Computed values

With r2SCAN, we obtain for Be_i in amorphous Si3N4 (charge +2 e, most stable site in each amorphous cell, cell-averaged) (remark: a learned potential made the glass; the guest binds to a flaw of the glass in some cells) a Be Bader charge of 1.73 e and a total magnetic moment of 0 μ_B.
With transition-state theory on optB88-vdW//r²SCAN+rVV10, we obtain for the reaction N-H* + Ru(EtCp)2 → N-Ru(EtCp)* + EtCpH (Ru(EtCp)2 = bis(ethylcyclopentadienyl)ruthenium) at a full inhibitor layer of methanesulfonic acid (bound by MeSO3H + NH2* → CH3SO3* + NH3; 3.4 per nm²), less one molecule per cell, on amorphous Si3N4 with 4.3 NH2 and 4.3 NH per nm² (1.16 nm² cell, gas at 10 Pa) (remark: not checked against measurements; a spectator ligand has slipped on or left its metal; an unconfirmed saddle; its edge-sharing tetrahedra may be unusually reactive; one patch of a glass that a learned potential made; the separated products may be too high; the slab has a lower form; with estimated vibrations) a log10(r_net / s⁻¹) per site at 150 °C, competing reactions neglected of -26.0, a log10(r_net / s⁻¹) per site at 250 °C, competing reactions neglected of -21.3 and a log10(r_net / s⁻¹) per site at 350 °C, competing reactions neglected of -18.1.
Calculations on the etch step (*Ge)(*GeH)(*Si)Si(OH) + H2O(g) + H2O(g) → (*Ge)(*Si)Si(OH)2 + *GeH2 + H2O(g) (H2O breaking the Si-Ge dimer bond, with a second H2O as the proton's relay) on dimerized Si0.5Ge0.5(100) with OH at the Si end and H at the Ge end of each dimer, on alternating sides of the row (Si site with initial bond lengths Si–O 1.66 Å, Si–Si 2.36 Å, Si–Ge 2.40 and 2.46 Å, cleavage of the 2.46 Å bond, 1.22 nm² surface cell) with r²SCAN+rVV10 (remark: not checked against measurements; one random arrangement of the alloy) yield an E(slab with both reactants co-adsorbed) − E(slab) − ΣE(isolated molecules) of -1.30 eV, a ΔE_rxn with reactants and products at infinite separation of -1.10 eV, a relative energy of the adsorbed product state (separated reactants = 0) of -1.73 eV and a desorption energy of the gas-phase product of 0.63 eV.
With rev-vdW-DF2//r²SCAN+rVV10, we obtain for TiCl4 adsorbed at the bare (001) facet of anatase-phase TiO2 (coverage 0.78 per nm², reacted: split into TiCl2 (on O) and 2 × Cl (on Ti), 2 Ti-Cl bonds opened) (remark: not checked against measurements; the real surface's reconstruction is left out; other products may be lower) an adsorption energy with surface reaction, referenced to the gas-phase molecule (exothermic negative) of -3.45 eV.
Calculations on interstitial Cl in ScAl7N8 (space group Cm) (an ordered alloy) with HSE06 (remark: a lower state may be missing; not converged with the cell's size; this method missed its lab check on levels) yield an emission bandwidth at room temperature for hole capture by a center of charge -1 of 0.67 eV.
Calculations on the gas-phase reaction SiMe3(Me-amd) → SiMe3 + Me-amd (Me-amd: N,N'-dimethylacetamidinato) with a collision-limit estimate on ωB97M-V//PBE0-D3(BJ) (remark: not checked against measurements) yield an upper bound on log10(k∞/s⁻¹) at 200 °C of -24.9, an upper bound on log10(k∞/s⁻¹) at 300 °C of -17.0 and an upper bound on log10(k∞/s⁻¹) at 400 °C of -11.4.
With r²SCAN+rVV10 with PBEsol's Born charges and ε∞, we obtain for rutile-phase TiO2 containing 2 Lu in place of Ti and 1 vacant O site per 8 formula units (T = 0 K, single domain, strain fixed at the zero-stress geometry, most favorable configuration found, SG Imm2, ideal rutile cell axes, a ≤ b) (remark: this method missed its lab check; undoped rutile TiO2 comes out much too soft) a dielectric constant along c between fields of ±1 MV/cm of 38.3, a field-induced polarization at 1 MV/cm along the c axis of 3.30 μC/cm2 and a stored energy density ∫E dP from 0 to 1 MV/cm along c of 1.64 J/cm³.
With B2GP-PLYP-D3(BJ)//ωB97X-D3(BJ), we obtain for the unimolecular decomposition of OsOF3(g) to OsOF2(g) and F(g) (remark: not checked against measurements) a 0 K bond dissociation energy of 3.50 eV.